{"compound": "tetragonal rutile vanadium dioxide", "system": "(100) face, 9.1 Å thick film", "method": "PBE", "mean density of states in a window of roughly ±0.2 eV centred on E_F [states/eV per atom]": 0.649}
{"compound": "WGeSi", "space_group": "Cm", "system": "(010) face, 9.2 Å thick film", "method": "r2SCAN", "mean density of states in a window of roughly ±0.2 eV centred on E_F [states/eV per atom]": 0.533}
{"compound": "CrFe2", "space_group": "P-3m1", "system": "(10-10) face, 13.7 Å thick film", "method": "RPBE", "remark": "doubtful", "mean density of states in a window of roughly ±0.2 eV centred on E_F [states/eV per atom]": 1.022, "near-E_F spin polarization [%]": 9.68, "maximum site-projected spin moment [Bohr magnetons]": 2.355}
{"compound": "PdNiGe2", "space_group": "Pmn21", "system": "(010) face, 5.6 Å thick film", "method": "PBE", "mean density of states in a window of roughly ±0.2 eV centred on E_F [states/eV per atom]": 0.650}